## LiCu3TiTe4 (P-43m)
WC results
heat of formation: -0.4 eV atom⁻¹

## Pd<sub>2</sub>PtIn<sub>3</sub> (P-3m1)
LAK results
density of states N(E) averaged over approximately E<sub>F</sub> ± 0.4 eV: 0.322 states/eV per atom
enthalpy of mixing ΔH<sub>mix</sub> from the Pm-3m end members PdIn and PtIn: -28.60 meV/atom

## MgNi<sub>3</sub>S<sub>4</sub> (P-43m)
r²SCAN results
wavenumber of the lowest-lying optical phonon at the Brillouin zone centre (negative if imaginary): 100.6 cm⁻¹

## Ni4BC (P4/mmm)
vdW-DF-cx results
heat of formation: 0.0 eV atom⁻¹

## YAgAs (P6<sub>3</sub>/mmc), in the unit cell of YPdAs
HISS results
density of states N(E) averaged over approximately E<sub>F</sub> ± 0.2 eV: 0.496 states/eV per atom

## NbOsAs (F-43m)
PET-OMat-S (machine-learned potential) results
heat of formation: -0.3 eV atom⁻¹

## Al<sub>7</sub>P<sub>2</sub>As<sub>3</sub>Sb<sub>2</sub> (R3m), +3% equibiaxial strain in (10-10), other strain components zero
HSE results
calculated min. direct gap: 0.910 eV
E<sub>strained</sub> − E<sub>unstrained</sub>: 22.25 meV/atom
average of the two in-plane principal stresses (tension taken as positive): 4.662 GPa

## SrRhZnAl<sub>2</sub> (I4mm)
GGA-PBEsol results
volume: 20 Å3/atom

## LaCuOS (P4/nmm)
r²SCAN results
calculated min. direct gap: 1.931 eV
experimental value: band gap = 3.1 eV (298 K)

## Si<sub>3</sub>GeSn<sub>2</sub> (I-4m2)
HSE results
calculated min. direct gap: 0.917 eV

## CaPdF<sub>6</sub> (Fm-3m), biaxially strained by +2% in the (111) plane
LDA results
calculated min. direct gap: 2.006 eV

## HfPt<sub>3</sub>S<sub>3</sub>Se<sub>5</sub> (Pm)
r2SCAN+D3(BJ) results
Hf-site bond length averaged over the 6 nearest neighbours: 2.610 Å

## Be4Si3CN8 (C2), -3.6% uniaxial strain along [001]
r2SCAN+D3(BJ) results
volume: 8 Å3/atom

## Ir<sub>4</sub>Ga<sub>3</sub>Ge (P4/mmm)
HSE results
volume: 14 Å3/atom

## Ca<sub>3</sub>SnS<sub>4</sub> (P4/mmm)
LDA results
remark: without LO-TO splitting
highest optical phonon frequency at Γ: 274 cm⁻¹

## wurtzite BeS, at a pressure of 3 GPa
HSEsol results
calculated band gap: 4.3 eV
experimental value: BeS (F-43m) at ambient pressure: band gap = 5.5 eV

## AuAl (P-6m2)
HSE results
remark: without LO-TO splitting
highest optical phonon frequency at Γ: 232 cm⁻¹

## K<sub>4</sub>Pd<sub>2</sub>S<sub>3</sub>O<sub>3</sub> (Cm)
SevenNet-l3i5 (machine-learned potential) results
S-wave velocity of the polycrystalline material: 2.059 km/s
elastic-constant Debye temperature T<sub>D</sub>: 252.8 K

## MoNi<sub>2</sub> (Fd-3m)
r2SCAN+rVV10 results
volume: 12 Å3/atom

## MgLaAgP2 (P3m1)
PET-OMAD-S (machine-learned potential) results
volume: 21 Å3/atom

## Na<sub>2</sub>ScBiS<sub>4</sub> (P2/m)
HSE results
elastic-constant Debye temperature T<sub>D</sub>: 327.8 K

## ordered In<sub>0.5</sub>Ga<sub>0.5</sub>N (P3m1), at a pressure of 1.5 GPa
PET-OMAD-S (machine-learned potential) results
lattice thermal conductivity at 300 K, averaged over x, y and z: 74.80 W m-1 K-1
κ<sub>L</sub> (⊥ c, 300 K): 79.08 W m-1 K-1
κ<sub>L</sub> along the c axis at 300 K: 66.24 W m-1 K-1
isotopically pure lattice thermal conductivity κ<sub>pure</sub> at 300 K, averaged over x, y and z: 78.27 W m-1 K-1

## InSc2Zr (P4/mmm)
r²SCAN results
in-plane ρ<sub>0</sub> × λ (⊥ c): 11.01 10⁻¹⁶ Ω m²
ρλ along the c-axis: 28.83 10⁻¹⁶ Ω m²

## Mn<sub>2</sub>PtPd (P4/mmm)
r²SCAN results
remark: not the ground state
heat of formation: -0.6 eV atom⁻¹